DFT results

Crystal; Symmetry; Theory; Result; experiment
EuZnF4; I41/a, #88; DFT-r2SCAN; volume 14.4 Å³/atom; -
K2AuMoF6; P-3m1, #164; r2SCAN+U; formation energy -2.33 eV/atom; -
NiCoSe2; P-4m2, #115; DFT-r2SCAN; "density 5.94 g/cm³; energy above competing phases 62 meV/atom; cohesive energy 3.88 eV/atom; states at Fermi level 0.53 per eV per atom"; -
Ag4Cl5F3; Pm, #6; DFT-r2SCAN; "density 4.35 g/cm³; energy above competing phases 34 meV/atom; cohesive energy 2.51 eV/atom; states at Fermi level 0.34 per eV per atom"; -
HfFe4P12; Im-3; DFT-r2SCAN; formation energy -0.43 eV/atom; -
K2AlF5; P4/mmm, #123; DFT-r2SCAN; "density 2.59 g/cm³; energy above competing phases 10 meV/atom; cohesive energy 4.73 eV/atom"; K2AlF5 (K2AlF5-2, orthorhombic Pbcn): density = 2.959 g/cm³ (single crystal, 293 K, X-ray density, single-crystal X-ray diffraction)
KNbMoO6; P21/m; DFT-r2SCAN; formation energy -2.40 eV/atom; -
P4S4; Cmc21, #36; r2SCAN+D4; density 2.02 g/cm³; P4S4 (α, C2/c): density = 2.26 g/cm³